Calculated properties

PBEsol ΔSCF on r2SCAN+rVV10 geometries predicts that an N atom (in C10H24N3W; bonded to C and W; one of 2 alike) of the adsorbed product of the step N-H* + W(NtBu)2(NMe2)2 → N-W(NtBu)2(NMe2)* + HNMe2 on (0001) surface of β-Si3N4 with NH2 and NH coverages of 6.0 and 6.0 nm⁻² (coverage 0.67 per nm²) (remark: its lab check passed, but had no case like this; the product may have lower forms) has a BE(N 1s) relative to E_vac of the surface prior to adsorption (single-line experimental calibration) of 401.30 eV and a N 1s CLS relative to the substrate component of 0.74 eV.
r2SCAN ΔSCF on r2SCAN+rVV10 geometries predicts that an N atom (in C10H31N5Ta; bonded to H, 2 C and Ta; donating an H bond to O) of reacted Ta(NMe2)5 (turned into C10H31N5Ta (with H from the slab, on Hf and O)) on hydroxylated (-111) surface of monoclinic HfO2 with 2.3 terminal and 2.3 bridging OH groups per nm² (coverage 0.76 per nm²) (remark: its lab check passed, but had no case like this; other products may be lower) has a BE(N 1s) relative to E_vac of the surface prior to adsorption (single-line experimental calibration) of 404.62 eV.
r2SCAN ΔSCF on r2SCAN+rVV10 geometries gives an N atom (in a molecule with no bond to the surface; bonded to 2 C and Zr; one of 3 alike) of intact adsorbed ZrCp(NMe2)3 on amorphous SiO2 with 4.1 Si-CH3 per nm² (coverage 0.69 per nm²) (remark: its lab check passed, but had no case like this; one small patch, and a learned potential made the glass) a BE(N 1s) relative to E_vac of the surface prior to adsorption (single-line experimental calibration) of 402.05 eV.
PBEsol ΔSCF on r2SCAN+rVV10 geometries predicts that an N atom (bonded to 3 Ru of the surface) of adsorbed atomic N on Ru(0001)-p(2×2)-O (θ = 1/4, hcp sites) (coverage 0.99 per nm²) has a N 1s binding energy (referenced to the Fermi level, calibrated to one measured line) of 397.18 eV.
HSE06 ΔSCF on r2SCAN+rVV10 geometries gives a surface N atom (bonded to 2 H and Al, and to Hf of the adsorbate; donating an H bond to N; 0.1 Å above the adsorbate-free surface's top heavy atom) beside the adsorbed product of the step N-H* + Hf(NMe2)4 → N-Hf(NMe2)3* + HNMe2 on AlN(10-10), with one NH2 on each top Al and one H on each top N (coverage 1.08 per nm²) (remark: its lab check passed, but had no case like this; the product may have lower forms) a BE(N 1s) relative to E_vac of the surface prior to adsorption (single-line experimental calibration) of 402.30 eV and a N 1s CLS relative to the substrate component of 1.36 eV.